{"compound": "tetragonal Ir3VTi4", "space_group": "No. 139", "method": "r2SCAN", "66 component of the elastic stiffness tensor in Voigt notation [GPa]": 81.2}